{"compound": "KAg2CrCl6", "space_group": "R3, no. 146", "method": "r2SCAN+U+rVV10 shifted to the HSE06 gap", "refractive index at long wavelengths": 1.89, "electronic permittivity": 3.58, "refractive index at 589 nm": 1.96, "birefringence at long wavelengths": 0.015, "birefringence at 589 nm": 0.016, "Abbe number": 16}
{"compound": "Sc3Au2Al7", "space_group": "R-3m", "method": "r2SCAN", "elastic constant (C11) [GPa]": 188, "elastic constant (C12) [GPa]": 49.5, "elastic constant (C13) [GPa]": 65.9, "elastic constant (C33) [GPa]": 214, "elastic constant (C44) [GPa]": 60.6, "elastic constant (C14) [GPa]": -3.2}